r2SCAN gives Pt2 Sr1 Zn4 (P4_2/mnm) an average volume per atom of 17.7 Å³/atom.
HSE06 gives Ba1 O3 Pd1 (P6_3mc) an average volume per atom of 15.1 Å³/atom.
PET-OMat-S (machine-learned potential) gives Bi1 In1 Sn1 (F-43m) an average volume per atom of 35.0 Å³/atom.
r2SCAN gives Al4 Cu1 Ni1 Pt4 Ru6 (I4/mmm) an average volume per atom of 13.6 Å³/atom.
PBEsol predicts that Cd2Hg2S2SeTe (Amm2) has an average volume per atom of 28.2 Å³/atom.
PBEsol predicts that Ba2 Ni2 Rh1 (R-3m) has an average volume per atom of 28.5 Å³/atom.
PBEsol predicts that BeHg3Te4 (P-43m) has an average volume per atom of 30.9 Å³/atom.
PET-OMat-S (machine-learned potential) gives Bi1 C1 Sc3 (R-3m) an average volume per atom of 19.2 Å³/atom.